First-principles data

At the LDA level, HfZr2TiO8 [P-42m, no. 111] shows an enthalpy of mixing ΔH_mix from the P-43m end members Zr3TiO8 and Hf3TiO8 of 0.081 meV atom⁻¹.